Simulation summary

We ran LDA on the (100) surface of LaPd2As2 (I4/mmm) (8.5 Å film) and found that its WF is 4.15 eV.
When a Cd-for-Al substitution (next to 1 N) in Al3N2P (P3m1) (16.7% Cd) is calculated with PBE (remark: doubtful), the average nearest-neighbor distance at the doped site is 2.225 Å.
We ran r²SCAN on an Al-for-Cd substitution (next to 3 Se and 1 Te) in Cd4SSeTe2 (R3m) (1 in 16) and found that its a is 4.440 Å, its unit cell dimension c is 43.40 Å, its doped-site bond distance d_avg, averaged over the 4 nearest neighbours is 2.526 Å and its volume change per atom is -0.524 %.
We ran optB88-vdW on a sheet of HfZrSe4 (C2/m) (1 layer) (remark: doubtful) and found that its conduction-band effective mass is 0.32 mₑ.
When As2Ga6PSb3 (Cm) is calculated with PBEsol, the Sb–neighbour distance averaged over the 4 closest atoms is 2.611 Å and the P–neighbour distance averaged over the 4 closest atoms is 2.430 Å.
When a (0001)-cut slab of Ge2Ta (about 9 Å thick, with As for the outermost Ge) is calculated with rSCAN, the WF is 4.55 eV.
When a Bi-for-Zn substitution in CdSeTeZn (R3m) (1 in 7) is calculated with r²SCAN, the theoretical widest band gap in the vicinity of the Fermi level is 0.973 eV and the theoretical HOMO-LUMO gap is 0.000 eV.
We ran PBE+D3(BJ) on a 2D sheet of SSeZr (P6_3mc) (2 layers) (remark: doubtful) and found that its ionization energy is 6.14 eV.
We ran r²SCAN on a neutral Sn vacancy defect (site 5 of 9) in SiSn9 (Cm) (30-atom cell, Sn-rich) (remark: doubtful: it includes the strain energy of another functional's geometry) and found that its E_form is 1.95 eV.
When a neutral Hf vacancy defect (next to 6 C) in CHf2N (R-3m) (32-atom cell) is calculated with PBEsol, the average outward displacement of the defect's nearest neighbors is 0.074 Å and the greatest distance moved by any host atom is 0.087 Å.
We ran SevenNet-0 (machine-learned potential) on AlGa2Li3O5S (P1) and found that its Voigt–Reuss–Hill shear modulus is 41.34 GPa, its polycrystalline Young's modulus (Hill) is 110.0 GPa, its maximum zone-centre phonon frequency ω_max of the modelled cell is 552.9 cm^-1, its mixing energy relative to Li3Ga2AlO6 and Li3Ga2AlS6 in the C2/m structure is 88.57 meV atom⁻¹, its VRH Poisson's ratio is 0.331 and its polycrystalline longitudinal elastic wave velocity v_l is 6.328 km/s.
When BaSrTiZrO6 (F-43m) is calculated with PBEsol, the a is 8.098 Å.